Calculated properties

Crystal	System	Method	Remark	Ga 2p3/2 XPS peak position on a binding-energy scale zeroed at the adsorbate-free surface's vacuum level and calibrated with one measured line [eV]
clean surface of InGaZnO₄ in the amorphous phase	surface Ga atom (bonded to 3 O, and to F of the adsorbate; 1.8 Å below the adsorbate-free surface's top heavy atom) beside reacted XeF2 (split into Xe (on Zn) and 2 × F (on Ga)), areal coverage of 0.86 per square nanometer	r²SCAN ΔSCF on r²SCAN+rVV10 geometries	its lab check passed, but had no case like this; one small patch, and a learned potential made the glass; its calibration, in a metal, may not carry over; other products may be lower	1123.51